DFT results

Ni2CuAl5 in Pm
functional: hybrid DFT (HSE06)
computed band gap: 0.0 eV

PdSiS3 in C2/m, uniaxial [010] strain of -2.25%
functional: TASK
computed band gap: 1.6 eV

ZnAlSbTe in R3m, +2% uniaxial strain along [1-100]
functional: LC-ωPBE
computed band gap: 6.2 eV

Cd6ZnS7 in R3m
functional: r2SCAN0
computed band gap: 3.2 eV

ordered Cd0.5Hg0.25Zn0.25S in P-4m2, constrained to the Cd2HgZnSe4 lattice
functional: GAM
computed band gap: 0.5 eV

SO3 (sulfur(VI) oxide) in P21/c
functional: HSE06+D3(BJ)
computed band gap: 7.8 eV

In3AgSb2Te2 in P-4m2, (001) biaxial strain, ε = +2%
functional: DFT (PBEsol)
computed band gap: 0.0 eV

HfCdN2 in R-3m
functional: LAK
computed band gap: 1.1 eV

InMn2CuS4 in I-42m, constrained to the CuMn2InSe4 lattice
functional: hybrid DFT (HSE06)
computed band gap: 2.0 eV

Heusler FeCo2Ge in Fm-3m, +1.2% uniaxial strain along [110]
functional: hybrid DFT (HSE06)
computed band gap: 0.0 eV

B3P2Sb in P3m1, -0.75% biaxial strain in the (0001) plane
functional: DFT (PBEsol)
remark: doubtful: the gap is so narrow that the bands may be crossed or inverted
computed band gap: 0.1 eV

V3Ta2TiN6 in P3m1, constrained to the TiTa2Nb3N6 lattice
functional: hybrid DFT (HSE06)
computed band gap: 0.0 eV